GGA-PBEsol gives SrHg2 (P6/mmm) a density of states within about 0.2 eV of the Fermi energy of 0.630 states/eV per atom, an arithmetic mean of the Voigt and Reuss shear moduli of 16.10 GPa, a VRH Young's modulus of 42.24 GPa, an elastic constant C11 of 85.30 GPa, an elastic constant C12 of 47.69 GPa and an elastic constant C13 of 22.31 GPa.

PET-OMat-S (machine-learned potential) gives Ti2RuNiSi2 (#11) an average volume per atom of 14 A^3/atom.

r2SCAN meta-GGA gives hexagonal BaVSe3 (+2% equibiaxial strain in (0001)) a theoretical bandgap of 0.0 eV.

GGA-PBEsol gives layered hexagonal scandium nitride a calculated density of 3.726 g/cm³, an average nearest-neighbor distance ⟨dNN⟩ of 2.131 Å, a unit-cell parameter a of 3.692 Å, a lattice parameter c of 4.454 Å and a mean distance d_avg of the 4 nearest atoms from the Sc site of 2.155 Å. Measurements on ScN (cubic, Fm-3m) find a density of 4.21 g/cm³ (theoretical density).

r2SCAN meta-GGA predicts that brizziite (sodium antimonate) (+0.5% equibiaxial strain in (0001)) has a me* of 0.40 m_0.

r2SCAN meta-GGA predicts that ScAgOS (#119) (remark: doubtful: it includes the strain energy of another functional's geometry) has a formation energy from the elements of -1.6 eV per atom.

GGA-PBEsol predicts that a two-dimensional (2D) nanosheet of manganese(III) chloride (at the lattice parameters of TiCl3) has a highest spin moment of any atom of 3.657 Bohr magnetons.

r2SCAN meta-GGA gives Zr8Al4CN3 (#164) (at the lattice parameters of Ti8Al4CN3) a density of states within about 0.4 eV of the Fermi energy of 0.401 states/eV per atom.

GGA-PBE predicts that awaruite (Ni3Fe) (+2.4% equibiaxial strain in (001)) has a density of states within about 0.2 eV of the Fermi energy of 0.759 states/eV per atom, an average band velocity magnitude at EF of 3.204 10⁵ m/s, a spin polarization around the Fermi energy of -60.12 %, a highest spin moment of any atom of 2.904 Bohr magnetons, a ΔE vs. the undeformed cell of 8.708 meV per atom and a half-trace of the in-plane stress tensor (compression negative) of 5.205 GPa. In experiments on unstrained Fe0.25Ni0.75 (Pm-3m), the ordered moment is 3.1 μB (single crystal, for Fe, 300 K, atomically ordered, neutron scattering).

AM05 predicts that C15 ZrV2 (#227) (+0.5% equibiaxial strain in (110)) has a density of states within about 0.2 eV of the Fermi energy of 1.897 states/eV per atom.

PBE+D2 predicts that ordered Sc0.25In0.5Al0.25N (#8) has a me* of 0.20 m_0.

HSE06 hybrid DFT predicts that cadmium phosphide (#206) has a theoretical bandgap of 0.8 eV. Experiment gives Cd3P2 (tetragonal, P42/nmc) a band gap of 0.5 eV (approximate value).